Calculated properties

formula	space group	theory	DFT energy gap change upon transition to the B1 (rock-salt) phase [eV]	volume change on transformation to the rock-salt structure [%]
MgPo	P6$_3$mc	the relaxation of a second structure type (r2SCAN)	-1.31	-21.8
MgTe	F-43m	the relaxation of a second structure type (r2SCAN+rVV10)	-2.12	-22.1